Formula, Space group, Case, Functional, Remark, Result
β-SiB3, -, "(110) facet, outermost layer a half layer of B, subsurface Si and 2 B, from the bulk band edges", HSE06, -, ionization potential (IP) 5.56 eV
orthorhombic CaNiIn2, "Cmcm, #63", "(001) facet, outermost layer In, subsurface CaNi", r2SCAN, -, work function 4.16 eV
tetragonal Sr5Ge3, "I4/mcm, #140", "neutral point defect V(Ge), Wyckoff position 8h (0.39, 0.89, 0), in the Ge-rich limit", r2SCAN, -, defect formation energy (no ionic relaxation) 2.33 eV
α-quartz GeO2, "P3121, #152", Hf(Ge)-V(Ge) associate, HSE06, Hf_Ge–v_Ge(-4) may not be converged; shallow levels aren't counted, lowest stable net charge -4 e
MgGeAs2, I-42d, "Ge vacancy, in the growth that favours it most", r2SCAN with HSE06 band edges, further charges may be stable, "defect formation energy ΔHD,q (q = -4, EF = EV) 7.90 eV"
alpha-Bi2Te3, -, "(01-111) facet, outermost layer Te (out of BiTe), subsurface Bi (out of BiTe) and Te", r2SCAN+rVV10, -, "shift of the outer Te atoms toward the vacuum, relative to the slab midplane -0.08 angstrom"
cubic Mg3Ni20P6, "Fm-3m, #225", -, r2SCAN, -, heat of formation -0.48 eV atom⁻¹
rhombohedral Ba3SrIrO6, "R-3c, #167", "(10-11) facet, outermost layer a half layer of Ba, subsurface O, from the bulk band edges", HSE06, "The ionisation energy lies outside the usual range, so it may be wrong", ionization potential (IP) 4.18 eV
rhombohedral TaS2, "R-3m, #166", "(0001) facet, outermost layer S, subsurface Ta", r2SCAN+rVV10, -, cleavage energy per unit area 23.5 meV/Å^2; directionally averaged tensile surface stress -0.1 N/m
GdPtSb, F-43m, "(100) surface, ending in half a plane of Pt over GdSb", r2SCAN, -, directionally averaged tensile surface stress 0.1 N/m
monoclinic Ba4PN, "P2/m, #10", -, r2SCAN+rVV10, -, calculated energy band gap of an isolated layer 0.00 eV
zinc-blende ZnSe, -, N(Se)-V(Zn) associate, HSE06, the host may rearrange around N_Se–v_Zn(+1); N_Se–v_Zn can rearrange into a lower defect; the host may rearrange around v_Zn(+1), complex binding energy (positive if bound) for N(Se)⁻¹ + V(Zn)⁺¹ + h⁺ -> (N(Se)-V(Zn))⁺¹ 1.59 eV
orthorhombic Sr2PO3N, "Pnma, #62", "(010) facet, outermost layer O, subsurface Sr2PON, from the bulk band edges", r2SCAN, -, ionization potential (IP) 5.03 eV
tetragonal Sm2Ti2O5S2, "I4/mmm, #139", "point defect N(O), 8g site at (0, 0.5, 0.1)", DD-RSH-CAM, further charges may be stable; 4f levels left out, E(−1/+1) - E_VBM 0.05 eV; E_CBM - E(−1/+1) 2.65 eV
Cu3Sb0.75As0.25S4, "I-42m, #121", substitutionally disordered alloy, r2SCAN, "The semilocal gap was 0.08 eV narrower at other k-points than at the end members' valleys, so the gap is too wide by about that", heat of formation -0.30 eV atom⁻¹
baddeleyite-type HfO2, -, Ti(Hf)-Y(Hf) associate, PBE0, the host may rearrange around Ti_Hf–Y_Hf(+1), E(0/+1) - E_VBM 0.64 eV
bromellite (BeO), -, F(O)-F(O) associate, HSE06, F_O–F_O(-4) may not be converged; the host may rearrange around F_O–F_O(-4); some electrons of F_O(-3) may be the host's own, complex binding energy (positive if bound) for F(O)⁻³ + F(O)⁻¹ -> (F(O)-F(O))⁻⁴ 1.22 eV
PtVO4, I41md, "(100) surface, ending in O over PtVO2, from the bulk band edges", HSE06, -, EA 4.89 eV
orthorhombic ZrNI, "Pmmn, #59", -, r2SCAN+rVV10, -, "layer thickness z_max − z_min from atomic coordinates 6.32 angstrom; strain ε of the layer when freed from the bulk 0.0 %; bulk layer spacing d 9.47 angstrom; d_min (interlayer, atom to atom) 4.21 angstrom"
orthorhombic Nb2Pd3Se8, "Pbam, #55", "point defect Nb(Pd), 4g site at (0.14, 0.28, 0), under growth conditions most favorable to the defect", r2SCAN with HSE06 band edges, -, E_form (EF at midgap) 0.67 eV
Ga2TeS2, I41md, "(110) surface, ending in Ga over half a plane of S and Te, from the bulk band edges", HSE06, -, EA 3.07 eV
monoclinic La2AgP2O, "C2/m, #12", point defect V(O), r2SCAN with HSE06 band edges, further charges may be stable, number of unpaired electrons in the +1 charge state 1
triclinic Na5H29I2O24, "P-1, #2", "(101) facet, outermost layer 3 H, subsurface H, from the bulk band edges", HSE06, -, EA 3.18 eV
Ag2HgSiSe2S2, Fmm2, "Se vacancy, in the growth that favours it most", r2SCAN with HSE06 band edges, further charges may be stable, E_form (EF at midgap) 1.27 eV
Ni0.125Zn0.875O, "P63mc, #186", substitutionally disordered alloy, r2SCAN, -, mixing enthalpy 40.3 meV per atom; interaction parameter Ω 0.737 eV per shared site; mass density 5.68 g/cm^3; excess volume over the linear Vegard interpolation between end members 2.7 %
YSeF, P21/m, "S on F's site, site 2e at 1.02 0.25 0.55", r2SCAN with HSE06 band edges, -, emission FWHM at room temperature for electron capture in charge state 0 0.58 eV
monoclinic CuGaOS, "P21/c, #14", "point defect V(Cu), at the defect's most favorable μ limit", r2SCAN with HSE06 band edges, -, "defect formation energy ΔHD,q (q = 0, EF = EV) 0.71 eV; defect formation energy ΔHD,q (q = -1, EF = EV) 0.84 eV"
monoclinic Pr(HF)(BF4)2F, "P21/m, #11", "(10-1) facet, outermost layer F (out of 4 F), subsurface F (out of F2B), H, FB (out of F2B), 3 F (out of 4 F) and FB", r2SCAN, 4f levels left out, offset of occupied surface levels above the VB edge 0.91 eV; surface LUMO depth below the bulk conduction band minimum 0.57 eV; directionally averaged tensile surface stress 0.5 N/m
WC-type TaN, -, B interstitial migration, r2SCAN, -, migration barrier within the (0 0 1) plane 0.53 eV; activation barrier for 3D migration (upper bound) 2.64 eV
orthorhombic CaTiO3, "Cmcm, #63", "(010) facet, outermost layer O, subsurface Ti2O2, from the bulk band edges", HSE06, -, EA 3.70 eV
rhombohedral Lu3ScO6, "R-3, #148", -, r2SCAN, -, volume 13.4 Å³ per atom
triclinic Bi3SbO7, "P-1, #2", "point defect Sb(i), at the defect's most favorable μ limit", r2SCAN with HSE06 band edges, -, "defect formation energy ΔHD,q (q = +3, EF = EV) -3.25 eV; defect formation energy ΔHD,q (q = +1, EF = EV) 1.61 eV"